DFT results

- CrSCl (chromium sulfide chloride), atomically thin sheet: HISS (remark: doubtful) ionization potential (IP) 8.52 eV